Calculated properties

r²SCAN predicts that Hf substituting for Ti in Ti2CS MAX phase (substituted fraction x = 1/16) has a lattice constant a of 3.219 Å, a lattice constant c of 11.29 Å, a mean distance from the doped site to its 3 nearest neighbours of 2.231 Å and a change in volume per atom of 1.336 %. GGA-PBEsol gives Y3TlZnAs2P2 (Cmm2) (remark: doubtful) a hole mass (harmonic mean over directions) of 0.808 m_e. r²SCAN predicts that CoPt2Ni (Cmmm) has a magnetic moment of 0.9 μB per atom. SevenNet-0 (machine-learned potential) gives Fe5Co4Pd (P4/mmm) (remark: doubtful: it relaxed to a cell whose proportions differ from the given one's by over 8%) a bulk modulus of 104 GPa.